First-principles data

Crystal; Symmetry; Case; Theory; Remark; Result
Ca5SbP2; Fmmm, #69; bismuth incorporated on the phosphorus sublattice, 1 in 8; r2SCAN+SOC; -; density of states within about 0.4 eV of the Fermi level 0.277 states/eV per atom
YCu2O4; I41/a, #88; -; AM05; doubtful: the run may have ended in a false, metastable or unconverged electronic or spin state; magnetic moment 0.0 μB per atom
Rh2B(0 0 1); Pnnm, #58; 9.4 Å film; rev-vdW-DF2; -; density of states within about 0.2 eV of the Fermi level 1.098 states/eV per atom
NaCaYF6; P3, #143; neutral vacant fluorine site (next to 2 Ca, 8 F, 1 Na and 1 Y), 27-atom cell; r2SCAN; -; "net spin moment of the cell 1 μB; largest spin moment on one atom 0.222 μB"
CuGaW2O8; C2/c, #15; fluorine incorporated on the oxygen sublattice (next to 1 Cu and 2 W), 1 in 32; PBEsol; -; substitution energy 0.6 eV
GaAlAsSb(11-20); R3m, #160; 8.4 Å film; LDA; -; calculated band gap 0.9 eV
Rh7Ni2; P-31m; -; HSE06; -; "density of states within about 0.4 eV of the Fermi level 0.712 states/eV per atom; spin polarisation near the Fermi level 5.40 %; largest spin moment on one atom 1.366 μB"
In5Ga3Se6S2; P3m1; Br substituting for Se (site 2 of 6), 4.17% Br; r2SCAN+D3(BJ); -; calculated gap between filled and empty levels 0.000 eV
SrCaNi3; P3m1; -; PET-OMat-S (machine-learned potential); -; formation energy -0.1 eV per atom
FeSN; Pmn21; -; MACE-MPA-0 (machine-learned potential); -; "shear modulus (Hill average) 75.69 GPa; Young's modulus (Hill average) 194.5 GPa; highest zone-centre vibration of the computed cell 532.5 cm⁻¹; Poisson's ratio (Hill average) 0.285; longitudinal speed of sound in a polycrystal 6.761 km/s; transverse speed of sound in a polycrystal 3.708 km/s"
Ti2WC2; R3m; Mo substituting for W, 14.3% Mo; r2SCAN; -; density of states within about 0.4 eV of the Fermi level 0.287 states/eV per atom
Sn3TeSe8; -; phosphorus incorporated on the selenium sublattice (next to 3 Sn) in a sheet, 1 in 24; r2SCAN; -; work function 5.9 eV